{"compound": "amorphous In-Ga-Zn-O (In:Ga:Zn = 1:3:2)", "system": "Ga atom (bonded to 5 O; 3.64 Å from the defect) at an O vacancy (charge 0; the missing O was bonded to 3 Ga; nearest metals Ga at 1.4 Å, Ga at 1.6 Å, Ga at 3.3 Å, Zn at 3.3 Å and Zn at 3.3 Å)", "method": "LAK on r2SCAN geometries", "remark": "such values missed their lab check; a learned potential made the glass", "⁷¹Ga quadrupole coupling constant (C_Q) [MHz]": -17.8}
{"compound": "a-InGaZnO4 model prepared by cooling at 3 K/ps", "system": "O atom (bonded to 2 Ga and 2 Zn; 3.14 Å from the defect) at an O vacancy holding two H (charge +2; as one H on metal and a hydroxyl; the missing O was bonded to 2 In, 1 Ga and 1 Zn; nearest metals Ga at 1.9 Å, Zn at 2.1 Å, In at 2.3 Å, In at 2.5 Å and Zn at 3.3 Å)", "method": "r²SCAN", "remark": "not checked against measurements; a learned potential made the glass; without the cell's charged background, about 0.2 eV higher per unit of positive charge; with the core hole its sign may differ", "initial-state O 1s core-level shift (CLS) from the mean O binding energy in the defect-free film [eV]": 0.63, "O 1s binding energy shift without final-state effects, relative to the same atom in the absence of the defect [eV]": 0.21}
{"compound": "silicon (100) surface in the 2×1 reconstruction with one hydrogen atom bonded to each dimer atom", "system": "adsorbed product of the step Si-H* + SiMe3(NMe2) → Si-SiMe3* + HNMe2, at a coverage of 0.85/nm²", "method": "r2SCAN on r2SCAN+rVV10 geometries", "remark": "the product may have lower forms", "ΔVL on adsorption with respect to the adsorbate-free substrate [eV]": -0.31}
{"compound": "O at the Σ3 (110) twist grain boundary in bcc Mo", "system": "interstitial, 4.75 solute atoms per nm²", "method": "PBEsol + Landauer transport", "remark": "the same calculation in r2SCAN missed its lab check on pure metals' clean boundaries; may not be converged", "excess specific resistance relative to the clean boundary [fΩ m²]": 0.365, "AR [fΩ m²]": 1.11, "1 − T̄ (T̄ = mean electron transmission probability) [%]": 57.0, "Landauer G/A [×10¹⁵ S/m²]": 0.5152}
{"compound": "clean anatase-TiO2(101) slab", "system": "Cl atom (bonded to Ti of the surface) of the adsorbed product of the step HfCl4 → HfCl3* + Cl*, at a coverage of 0.86/nm²", "method": "HSE06 ΔSCF on r2SCAN+rVV10 geometries", "remark": "not checked against measurements; the product may have lower forms", "Cl 2p3/2 CLS vs. Hf-bonded Cl in gas-phase HfCl4 [eV]": -2.96}
{"compound": "an isolated pair of neutral Ca and Ta atoms", "system": "lowest electronic state found, relative to the separate atoms", "method": "scalar-relativistic CCSD(T)", "remark": "not checked against measurements", "energy relative to the separated atoms at R = 0.4 Å [eV]": 3816.9, "energy relative to the separated atoms at R = 0.45 Å [eV]": 2665.0, "energy relative to the separated atoms at R = 0.5 Å [eV]": 1905.3, "energy relative to the separated atoms at R = 0.6 Å [eV]": 1046.9, "energy relative to the separated atoms at R = 0.7 Å [eV]": 612.5, "energy relative to the separated atoms at R = 0.8 Å [eV]": 366.8}
{"compound": "(10-14) NiCl2", "system": "reaction Ni* + 2 Cl* + 2 HNMe2(g) → Ni vacancy + Ni(NMe2)2(g) + 2 HCl(g) at a top Ni atom (originally bonded to 5 Cl), lateral cell area of 1.44 nm²", "method": "ωB97M-V//r2SCAN+rVV10", "remark": "r2SCAN+rVV10 missed its lab check on which materials etch; its electronic state is in doubt", "overall reaction energy per atom removed [eV]": 5.61}
{"compound": "HI adsorbed on the Ru(0001)(2×2)-O surface with O in hcp hollows at 1/4 ML", "system": "intact molecule, surface coverage 0.99 nm^-2", "method": "r2SCAN+rVV10", "remark": "not checked against measurements; at best metastable, as a reacted form is lower in r2SCAN+rVV10", "adsorption energy, negative when adsorption is favourable [eV]": -1.04}
{"compound": "C2H2 adsorbed on bare Co(0001)", "system": "coverage 1.19 per nm², intact", "method": "r2SCAN+rVV10", "remark": "this method missed its lab check", "adsorption energy, negative when adsorption is favourable [eV]": -3.11}
{"compound": "gaseous Ru(CO)4(OH2)", "system": "name: aquatetracarbonylruthenium", "method": "binary-encounter-Bethe (BEB) theory on Hartree-Fock orbitals with an ωB97M-V threshold", "remark": "not checked against measurements; Hartree-Fock's electronic state may differ from DFT's", "total electron-impact ionization cross section Q_ion(50 eV) [Å²]": 15.3, "total electron-impact ionization cross section Q_ion(70 eV) [Å²]": 17.1, "total electron-impact ionization cross section Q_ion(100 eV) [Å²]": 17.5, "total electron-impact ionization cross section Q_ion(200 eV) [Å²]": 15.0, "total electron-impact ionization cross section Q_ion(500 eV) [Å²]": 9.40, "total electron-impact ionization cross section Q_ion(1000 eV) [Å²]": 5.85}
{"compound": "amorphous In2O3", "system": "In atom (neighbours O at 2.04, 2.10, 2.13 and 2.25 Å; nearest metal In at 3.13 Å; 3.85 Å from the defect) at an O vacancy (charge +2; the missing O was bonded to 4 In; nearest metals In at 2.1 Å, In at 2.2 Å, In at 2.3 Å, In at 2.7 Å and In at 3.5 Å)", "method": "r²SCAN", "remark": "not checked against measurements; a learned potential made the glass; the structure isn't a minimum in HSE06; includes a lasting rearrangement of the glass; without the cell's charged background, about 0.2 eV higher per unit of positive charge; with the core hole its sign may differ", "initial-state In 1s core-level shift (CLS) from the mean In binding energy in the defect-free film [eV]": 0.71, "In 1s binding energy shift without final-state effects, relative to the same atom in the absence of the defect [eV]": 0.57}
{"compound": "Ti(OH)4(H2O)2 + C4H6O6 = Ti(C4H4O6)(OH)2(H2O)2 + 2 H2O (aqueous)", "system": "ligand, in any protonation state: L-tartrate", "method": "ωB97M-V/SMD//B3LYP-D4 with 12 explicit outer waters", "remark": "not checked against measurements, and ωB97M-V/SMD's mean absolute error on binding constants is 1.8 log units", "log10 equilibrium constant (25 °C)": 11.0, "standard Gibbs free energy of reaction at 25 °C [kJ mol⁻¹]": -62.9}
{"compound": "a free-standing (101) film of 6 cation layers cut from polar orthorhombic (Pca21) Hf0.5Zr0.5O2", "system": "polar axis c, Hf and Zr in alternate planes, 1×2 cell, with 1 × (O²⁻ added on the positive face and O²⁻ taken off on the negative face) per 74 Å² cell", "method": "r2SCAN+rVV10", "remark": "not checked against measurements", "polar displacement at the film centre normalised to bulk, projected on the bulk polarisation direction [%]": 114, "mid-film cation–anion polar displacement (in-plane magnitude) [Å]": 0.235, "polar shift of the cation sublattice against the anion sublattice at the slab center, toward the positive face [Å]": 0.230}
{"compound": "Cu", "space_group": "Fm-3m", "system": "in shear on (001) along [100], other stresses relaxed", "method": "r²SCAN", "strain normal to the shear plane at 12.2% shear strain [%]": 4.0}
{"compound": "polar orthorhombic Hf0.5Zr0.5O2 (space group 29) with a cation-site Ce fraction of 3.12%", "system": "stress-free, one Zr16Hf15CeO64 SQS, homogeneous ferroelectric reversal along the tetragonal-mediated path", "method": "r²SCAN", "remark": "the same calculation in r2SCAN+rVV10 missed its lab check; real films switch at far lower fields", "intrinsic coercive field from the maximum slope of the switching path, forward [MV/cm]": 12.9, "theoretical intrinsic coercivity from the steepest slope of the polarization-reversal path, backward [MV/cm]": 13.1}
{"compound": "monoclinic (P21/c) HfO2 with Si on 6.25% of the cation sites", "system": "clamped to the polar phase's (001) plane at +1% biaxial strain, in its own lowest orientation, one quasi-random Hf30Si2O64 cell", "method": "r2SCAN+rVV10", "Born effective charge Z* of Si (average) [e]": 4.10, "Born effective charge Z* of Hf (average) [e]": 5.12, "Born effective charge Z* of O (average) [e]": -2.53}
{"compound": "β-silicon nitride", "system": "hydrogen interstitial complexed with the hydrogen interstitial, lowest formation energy configuration for each q", "method": "DD-r2SCAN", "remark": "the pair may not be bound; not checked against measurements", "Ω_rel for q = -2 with EF at the valence-band maximum [Å^3]": 7.9, "charge-state -2 relaxation volume, Fermi level pinned to the conduction band edge [Å^3]": 3.4, "slope of defect formation energy vs. (001) biaxial tensile strain, charge state -2, Fermi level at VBM [meV/%]": -308, "dE_f/dε for uniaxial stress ∥ [100] (ε > 0 in tension, q = -2, EF = E_VBM, min. over orientations) [meV/%]": -110, "upper limit over orientations of the formation energy vs. tensile strain slope, uniaxial stress along [100], charge -2, Fermi energy at the valence band edge [meV/%]": -49}
{"compound": "normal spinel magnesium aluminate", "system": "chlorine interstitial", "method": "r²SCAN", "chlorine Bader net charge at a total defect charge of +2 [e]": 0.39, "chlorine Bader net charge at a total defect charge of +1 [e]": 0.11}
{"compound": "reaction Ni(CH2CHCH2)Cp(g) + 2 SiH3CH3(g) → NiSi2(s) + 5 C2H2(g) + 6 H2(g)", "method": "r2SCAN+rVV10//rev-vdW-DF2", "remark": "this method missed its lab check, putting depositions too far uphill", "reaction energy (electronic) [eV]": 11.69, "Gibbs reaction energy at 200 °C, all gases at 1 bar each [eV]": 5.56, "Gibbs reaction energy at 300 °C, all gases at 1 bar each [eV]": 4.50, "Gibbs reaction energy at 400 °C, all gases at 1 bar each [eV]": 3.41}
{"compound": "Ag2 In1 Mg1", "space_group": "Fm-3m, no. 225", "system": "(111) single crystal, transport along [10-1], fully diffuse surface scattering (p = 0)", "method": "r2SCAN + a Boltzmann size-effect model", "remark": "not checked against measurements; its bulk resistivity comes from a calculation that missed its lab check; the lattice has imaginary phonons at 295 K in one or more functionals", "thin-film resistivity at 295 K and 5 nm thickness [μΩ·cm]": 19.1, "thin-film resistivity at 295 K and 10 nm thickness [μΩ·cm]": 12.8, "thin-film resistivity at 295 K and 20 nm thickness [μΩ·cm]": 9.32}
{"compound": "RuAl", "space_group": "Pm-3m", "system": "Fe migration by the vacancy mechanism, on Ru's site, paired with a vacancy of Ru", "method": "r²SCAN", "remark": "not checked against measurements; an upper bound; activation energies built on it missed their lab check", "migration barrier in all three dimensions [eV]": 2.29, "highest saddle-point energy for solute jumps, relative to the most stable solute–vacancy pair [eV]": 1.98}
{"compound": "Ti(CH3)2 on Al-terminated Al3Ti(110)", "method": "optB88-vdW//rev-vdW-DF2", "remark": "the same calculation in rev-vdW-DF2 missed its lab check", "formation energy with Ti(s), CH4(g) and H2(g) as reference states [eV]": 0.53}
{"compound": "a-GaZnO (Ga:Zn = 1:2)", "system": "O atom (bonded to 1 Ga and 3 Zn; 3.45 Å from the defect) at interstitial H (charge -1; as a hydroxyl; nearest metals Zn at 2.5 Å, Zn at 2.7 Å, Zn at 2.8 Å, Ga at 2.9 Å and Ga at 3.0 Å)", "method": "LAK on r2SCAN geometries", "remark": "such values missed their lab check; a learned potential made the glass; it may ionize in a larger cell; metals trap two of the electrons, and in HSE06 such forms are almost never as stable as charge +1", "electric quadrupole coupling constant C_Q of the O-17 nucleus [MHz]": -2.29}
{"compound": "amorphous In-Ga-Zn-O (In:Ga:Zn = 5:1:3)", "system": "O atom (of a hydroxyl; neighbours In at 2.24 Å (which has 6 O), In at 2.31 Å (5 O), In at 2.33 Å (6 O); H at 0.982 Å; 0.98 Å from the defect) at interstitial H (charge -1; as a hydroxyl; nearest metals In at 2.4 Å, In at 2.6 Å, In at 2.6 Å, Ga at 2.7 Å and In at 3.0 Å)", "method": "HSE06 on r2SCAN geometries", "remark": "such values missed their lab check; a learned potential made the glass; the structure isn't a minimum in HSE06; it may ionize in a larger cell; metals trap two of the electrons, and in HSE06 such forms are almost never as stable as charge +1", "electric quadrupole coupling constant C_Q of the O-17 nucleus [MHz]": -4.93, "ηQ": 0.42}
{"compound": "gaseous HBr", "system": "name: hydrogen bromide", "method": "ωB97M-V//ωB97X-D3(BJ)", "vertical ionization energy [eV]": 11.49}
{"compound": "gaseous Ir(PF3)", "system": "name: (trifluorophosphine)iridium", "method": "ωB97M-V//ωB97X-D3(BJ)", "remark": "a ground state's spin is unsure", "energy of the relaxed anion relative to the anion at the neutral geometry [eV]": -0.20}
{"compound": "gaseous BCl2(Me-amd)", "system": "name: dichloro(N,N'-dimethylacetamidinato)borane", "method": "ωB97X-D3(BJ)", "Hirshfeld charge on B [e]": 0.12, "Hirshfeld atomic charge of each Cl [e]": -0.18, "Hirshfeld charge on the N,N'-dimethylacetamidinato ligand [e]": 0.24}
{"compound": "graphite(0001)", "system": "one impact of a neutral 48 eV Ar atom, incident along the normal, on a line that passes 0.08 Å from C at the top and 1.36 Å from C at the top, slab at 0 K, depths below the host's highest atom, negative above it", "method": "r2SCAN molecular dynamics", "remark": "one trajectory, not a mean", "kinetic energy of the target slab 177.6 fs into the simulation [eV]": 17.74, "kinetic energy of the target slab 259.8 fs into the simulation [eV]": 12.71}
{"compound": "hydroxylated α-Al2O3(0001), with 15.3 bridging OH per nm²", "system": "band of the bend of OH bonded to two Al (the 4th highest in wavenumber of 4 such; one mode per cell) at the reacting site before the step O-H* + SiMe3Cl → O-SiMe3* + HCl, 1.4 nm² cell", "method": "r2SCAN+rVV10", "remark": "such values missed their lab check in r2SCAN+rVV10; less sure, as it couples to atoms that were held", "wave number (harmonic) [cm⁻¹]": 764, "harmonic vibrational frequency upon H-to-D isotopic substitution [cm⁻¹]": 610}
{"compound": "amorphous HfO2 with 6.7 OH per nm²", "system": "reaction O-H* + HfCp(NMe2)3 → O-Hf(C5H5)(NMe2)2* + HNMe2 (HfCp(NMe2)3 = (cyclopentadienyl)tris(dimethylamido)hafnium), 1.19 nm² cell", "method": "rev-vdW-DF2//r2SCAN+rVV10", "remark": "r2SCAN+rVV10 missed its lab check on barriers; a lower path may exist; one patch of a glass that a learned potential made", "apparent activation energy relative to the separated reactants [eV]": -1.40}
{"compound": "gas-phase ion-pair formation e⁻ + HfF4(OMe2) → HfF3(OMe2)⁺ + F⁻ + e⁻", "method": "PBE0-D3(BJ)//ωB97X-D3(BJ)", "remark": "not checked against measurements", "thermochemical threshold at 0 K [eV]": 9.23}
{"compound": "polar orthorhombic (Pca21) Hf0.5Zr0.5O2 with N on 3.12% of the anion sites and compensating vacancies on 1.56% of the O sites", "system": "stress-free, one quasi-random Hf16Zr16O61N2 cell, lowest unconstrained path found for polarization reversal in 32 formula units", "method": "r2SCAN+rVV10", "V/N_cation at the transition state [Å^3]": 33.59, "calculated E_gap (at the transition state) [eV]": 3.92}